- Ga2TeSe2 (I4_1md, No. 109), (103) surface plane: r2SCAN+rVV10 surface energy 0.64 J m⁻²
- TbPdGe (Imm2), (051) surface: DFT (r2SCAN) surface energy 1.39 J m⁻²
- beta-Rb2CO3, (210) surface plane: DFT (r2SCAN) (remark: perhaps lowered by a distortion) surface energy 0.26 J m⁻²
- Fe4Co (I4/m, No. 87), (310) surface plane: DFT (r2SCAN) surface energy 2.63 J m⁻²
- Cu3NbO4 (I-42m), (112) surface: DFT (r2SCAN) (remark: perhaps lowered by a distortion) surface energy 0.32 J m⁻²
- β-NbON, (111) surface plane: DFT (r2SCAN) surface energy 1.40 J m⁻²
- Ta4CoBe (I422, No. 97), (001) surface plane, no spin: DFT (r2SCAN) surface energy 2.92 J m⁻²
- Ta2Al3 (C2/m), (40-1) surface: DFT (r2SCAN) surface energy 2.03 J m⁻²
- Ni15BeSi24 (P3m1), (10-11) surface, no spin: DFT (r2SCAN) surface energy 1.76 J m⁻²
- Rb2SeCl4 (I4/mmm, No. 139), (101) surface plane: DFT (r2SCAN) surface energy 0.10 J m⁻²
- Cu2ZnGeTeSe3 (Cm), (001) surface: r2SCAN+rVV10 surface energy 0.52 J m⁻²
- SrBeSbH (P3m1, No. 156), (11-22) surface plane: r2SCAN+rVV10 surface energy 0.94 J m⁻²